Formula	System	Theory	Remark	Result
OH-covered m-HfO2(-111) (terminal hydroxyls: 2.3 nm⁻², bridging hydroxyls: 2.3 nm⁻²)	bis(cyclopentadienyl)ruthenium adsorbed, 1.31 nm² cell	r2SCAN+rVV10	the reference surface relaxed to a lower form	supercell dipole moment change due to adsorption, positive when the positive end points to the vacuum 0.18 e Å; ZPE correction to the adsorption energy 0.03 eV; harmonic ΔS of adsorption at 250 °C and 1 bar -160 J/(mol K)
O-terminated TiN(111) (a complete O layer on the sites of the next N layer, H on a third of the O) carrying the product of O-H* + WCl5 → O-WCl4* + HCl	H2 adsorbed, 0.93 nm² cell	r2SCAN+rVV10	the precursor's own reaction is doubtful	supercell dipole moment change due to adsorption, positive when the positive end points to the vacuum 0.18 e Å; Φ(with adsorbate) − Φ(without adsorbate) -0.36 eV; ZPE correction to the adsorption energy 0.15 eV; harmonic ΔS of adsorption at 250 °C and 1 bar -116 J/(mol K)
Cl-terminated α-cristobalite SiO2(101) (4.9 Cl/nm²)	MoOCl4 adsorbed, 1.63 nm² cell	r2SCAN+rVV10	-	supercell dipole moment change due to adsorption, positive when the positive end points to the vacuum -0.15 e Å; ZPE correction to the adsorption energy 0.02 eV; harmonic ΔS of adsorption at 250 °C and 1 bar -169 J/(mol K)